Simulation summary

## YGaN2 (space group R3m), on the lattice of ScGaN2
PET-OMat-S (machine-learned potential) results
lowest q = 0 optical phonon frequency ν_opt (minus sign if imaginary): -49.76 cm-1